Ba<sub>2</sub>Pd<sub>4</sub>InAs<sub>3</sub> (P-4m2) was studied in r²SCAN, where its unscreened plasma energy of free electrons equals 3.80 eV, its least unscreened plasma energy over polarisations equals 2.39 eV, its lowest plasmon equals 12.30 eV, its plasmonic quality −ε1/ε2 at 633 nm equals 0.58, its sunlight absorbed by an opaque piece equals 44 % and its daylight through a 10 nm film equals 51 %.

Within r²SCAN, CaMgZnIn (F-43m) is found to have a unscreened plasma energy of free electrons of 6.06 eV, a lowest plasmon of 11.81 eV, a plasmonic quality −ε1/ε2 at 633 nm of 1.3, a sunlight absorbed by an opaque piece of 27 %, a daylight through a 10 nm film of 29 % and a mean interband ε2 from 800 to 2500 nm of 40.

MgTiRuIr (F-43m) was studied in r²SCAN, where its unscreened plasma energy of free electrons equals 5.40 eV, its lowest plasmon equals 9.99 eV, its sunlight absorbed by an opaque piece equals 44 %, its daylight through a 10 nm film equals 23 % and its mean interband ε2 from 800 to 2500 nm equals 23.

Within r²SCAN, Ti<sub>2</sub>Pt<sub>4</sub>Cu<sub>3</sub> (C2/m) is found to have a unscreened plasma energy of free electrons of 3.58 eV, a least unscreened plasma energy over polarisations of 2.87 eV, a sunlight absorbed by an opaque piece of 42 %, a daylight through a 10 nm film of 17 %, a width of hyperbolic range of 0.00 eV and a mean interband ε2 from 800 to 2500 nm of 33.